We ran PBEsol on the P_Se defect (site 4 of 4) in SnGe₃Se₈ in #5 (on 1 of 24 sublattice sites) and found that its substitution energy is 1.5 eV.

We ran PBEsol on the As_S defect (next to 2 Ca and 4 Sn) in calcium tin sulfide (CaSn₃S₄) in #65 (on 1 of 16 sublattice sites) and found that its calculated gap between filled and empty levels is 0.000 eV.

We ran PBEsol on hafnium diantimonide (HfSb₂) in #140 and found that its density of states within about 0.2 eV of the Fermi level is 0.235 states/eV per atom, its shear modulus (Hill average) is 55.07 GPa, its Young's modulus (Hill average) is 139.5 GPa, its elastic constant C11 is 192.5 GPa, its elastic constant C12 is 56.83 GPa and its elastic constant C13 is 65.24 GPa.

When α-copper(I) tetrabromoaluminate(1 0 1) surface (15.0 Å thin film) is calculated with r2SCAN, the surface energy is 0.1 J/m2.

We ran PBEsol on MgZn2P2 in P-3m1 and found that its lowest optical phonon at the zone centre (negative if imaginary) is 97.04 cm⁻¹.

We ran HSE06 on the neutral Fᵢ defect in W₃SnS₇Se in #156 (supercell size: 36 atoms) and found that its density of states within about 0.4 eV of the Fermi level is 0.100 states/eV per atom.

We ran HSE06 on the (112̄0) surface plane of Co₃Ag intermetallic in #187 (5.2 Å thin film) (remark: doubtful) and found that its spin polarisation near the Fermi level is -2.67 %.

When the (1 1 0) surface plane of MoRu₂ intermetallic in #12 (5.2 Å thin film) is calculated with PBEsol, the density of states within about 0.2 eV of the Fermi level is 1.284 states/eV per atom.

We ran PBEsol on a (110) slab of TiNbMnRu intermetallic (approximately 9 Å thick) and found that its calculated band gap is 0.0 eV.

When the (1 0 0) surface plane of trinickel silicide (Ni₃Si) in #139 (3.5 Å thin film) is calculated with r2SCAN, the work function is 4.7 eV.

When a neutral F vacancy in a sheet of Ti2CF2 (45-atom cell) is calculated with HSE06, the density of states within about 0.4 eV of the Fermi level is 0.271 states/eV per atom.

When the neutral V_Zr defect in Sc₂ZrPd₃ intermetallic in #123 (supercell size: 24 atoms) is calculated with r2SCAN, the mean outward shift of the defect site's first shell of neighbours is -0.006 Å and the largest shift of a host atom is 0.137 Å.

We ran PBEsol on the neutral V_Y defect in YTiIr₂Al intermetallic in #119 (supercell size: 25 atoms) and found that its density of states within about 0.4 eV of the Fermi level is 0.667 states/eV per atom.

When Ti₅Ni₇ intermetallic in #164 is calculated with PET-OMat-S (machine-learned potential) (remark: without LO-TO splitting), the top optical phonon is 378 cm-1.

We ran r²SCAN+D3(BJ) on AsO in P-1 and found that its bulk modulus is 37 GPa.

We ran PBEsol on the (101̄0) surface plane of Nb₂FeGa₃ intermetallic in #194 (13.1 Å thin film) and found that its net moment is 0.1 μB/atom.

We ran PBEsol on RhAu₄ intermetallic in #87 and found that its elastic constant C33 is 229.6 GPa, its elastic constant C44 is 56.91 GPa, its Poisson's ratio (Hill average) is 0.396, its longitudinal speed of sound in a polycrystal is 3.711 km/s, its transverse speed of sound in a polycrystal is 1.540 km/s and its elastic Debye temperature is 204.6 K.

We ran HSE12 on the Al_B defect in BaB₂GeO₆ in #148 (x_Al = 25%) and found that its calculated widest gap near the Fermi level is 5.745 eV and its calculated gap between filled and empty levels is 5.745 eV.

We ran HSEsol on the (0001) surface plane of magnesium orthovanadate (Mg₃V₂O₈) in #166 (4.6 Å thin film) and found that its ionization energy is 4.5 eV.

When MnFe₂Pt₄Ni₄ intermetallic in #71 is calculated with SevenNet-0 (machine-learned potential), the elastic Debye temperature is 253.8 K.

We ran M08-SO on wadsleyite (Mg2SiO4) in Imma and found that its calculated widest gap near the Fermi level is 9.444 eV and its calculated gap between filled and empty levels is 9.444 eV. As measured, Mg2SiO4 (forsterite, Pnma) has a band gap of 8.7 eV (300 K, normal-incidence specular reflectance).

We ran r²SCAN+D3(BJ)-ATM on a 2D sheet of palladium vanadium sulfide (Pd₃V₂S₈) in #164 (thickness 1 layer) and found that its energy of formation is -0.7 eV/atom.

When Na3Sr3P2Sb in P31m is calculated with r2SCAN, the lattice constant a is 7.838 Å and the lattice constant c is 4.624 Å.

We ran PBEsol on a (010) film of La3RuSn (about 7 Å thick (on the ordered crystal's own axes), with Ce for the outermost La) and found that its calculated band gap is 0.0 eV.